Calculated properties

RPBE//rev-vdW-DF2 run on reaction MoCp2Cl2* + H* → MoCpCl2* + CpH* on Mo(110) (remark: the barrier may be far too high, as the path may not begin at the reactant's lowest pose; only an estimate, as no saddle converged; further bonds break past the saddle) finished: ΔE‡ from the separately adsorbed reactants = 0.92 eV
r²SCAN+rVV10//rev-vdW-DF2 run on reaction IrCp(CO)2* + O* → IrCp(CO)* + CO2* on Ir(211) precovered with 7.7 O per nm², cell cross-section 1.82 nm^2 (remark: the same calculation in rev-vdW-DF2 missed its lab check on clean surfaces' barriers; an adsorbed state may be short-lived; the barrier may be too low, as DFT didn't follow the whole path; DFT didn't follow the whole path) finished: ΔE‡ from the separately adsorbed reactants = 1.90 eV